First-principles data

GaAlO3 [R3c], -0.5% uniaxial strain along [1-100] | MACE-MPA-0 (machine-learned potential) | energy relative to the unstrained cell 0.235 meV/atom | uniaxial stress, positive in tension -1.627 GPa
NaCa2LaTi4O12 [P-42m], +1.6% biaxial strain in the (100) plane, other dimensions held | MACE-MPA-0 (machine-learned potential) | energy relative to the unstrained cell 7.707 meV/atom | mean in-plane stress, positive in tension 6.375 GPa
ordered ZnS0.5Se0.5 [Pmn21], +1.6% biaxial strain in the (010) plane | DFT (PBEsol) | energy relative to the unstrained cell 4.121 meV/atom | mean in-plane stress, positive in tension 1.965 GPa
Ag2PbSnSe4 [I-4], +1.12% shear strain between [110] and [001] | DFT (PBE) | energy relative to the unstrained cell 0.004 meV/atom | shear stress 0.009 GPa
ordered Zr0.5Ti0.5Pb [Pmma], +3% uniaxial strain along [100] | DFT (PBE) (remark: doubtful) | energy relative to the unstrained cell 4.175 meV/atom | uniaxial stress, positive in tension 1.902 GPa
BiSb3Se2Te4 [Cm], +1.6% biaxial strain in the (001) plane | DFT (PBEsol) | energy relative to the unstrained cell 2.511 meV/atom | mean in-plane stress, positive in tension 0.810 GPa
PtNiGeSi [Pmn21], +3% uniaxial strain along [010], other dimensions held | MACE-MPA-0 (machine-learned potential) | energy relative to the unstrained cell 8.386 meV/atom | uniaxial stress, positive in tension 5.949 GPa
ordered Hf0.5Zr0.5N [P4mm], -1% biaxial strain in the (001) plane | DFT (PBEsol) (remark: doubtful) | energy relative to the unstrained cell 5.226 meV/atom
Ag5In4Sn [Cm], +2% biaxial strain in the (010) plane | DFT (r2SCAN) (remark: doubtful) | energy relative to the unstrained cell 4.376 meV/atom
Al3PAs2 [I-4m2], -2.25% uniaxial strain along [100] | PET-OMat-S (machine-learned potential) | energy relative to the unstrained cell 4.056 meV/atom | uniaxial stress, positive in tension -2.596 GPa
cadmium(II) fluoride (CdF2) [P42/mnm], +2.4% biaxial strain in the (001) plane | DFT (PBE) | energy relative to the unstrained cell 4.574 meV/atom | mean in-plane stress, positive in tension 1.894 GPa
MoSSe [P-6m2], +3.6% shear strain between [1-100] and [11-20] | GFN1-xTB (tight binding) | energy relative to the unstrained cell 3.909 meV/atom | shear stress 1.835 GPa
Ge2SbScSe5, sheet, +2% biaxial strain in its plane | PET-OMAD-S (machine-learned potential) | energy relative to the unstrained cell 4.792 meV/atom | mean in-plane stress, positive in tension 2.504 N/m
Cd3HgS4 [P3m1], +1% uniaxial strain along [11-20] | MACE-MPA-0+D3(BJ) (machine-learned potential) | energy relative to the unstrained cell 0.232 meV/atom | uniaxial stress, positive in tension 0.294 GPa
Cs2YAgF6 [Fm-3m], +4.5% biaxial strain in the (110) plane, other dimensions held | WC | energy relative to the unstrained cell 21.00 meV/atom | mean in-plane stress, positive in tension 3.362 GPa
Sn5SbAs6 [Cm], -1% biaxial strain in the (100) plane | PET-OMAD-S (machine-learned potential) | energy relative to the unstrained cell 0.836 meV/atom | mean in-plane stress, positive in tension -0.555 GPa